We ran PBE against the same mixture on B1 Nb1 Ni1 [No. 63] (compare: mixture) and found that its energy above the competing phase assemblage with the Perdew-Burke-Ernzerhof functional is -3 meV/atom.